{"compound": "Co at the (10-11)[1-210] symmetric tilt grain boundary in hcp Ru", "system": "substituting for Ru, 7.6 solute atoms per nm²", "method": "DFT (LDA)", "remark": "the functionals differ on the solute's moment", "magnetic moment at the Co solute site [μ_B]": 0.00}
{"compound": "Co at the Σ5 (310)[001] symmetric tilt grain boundary in fcc Cu", "system": "substituting for Cu, 1.24 solute atoms per nm²", "method": "DFT (LDA)", "magnetic moment at the Co solute site [μ_B]": 1.49}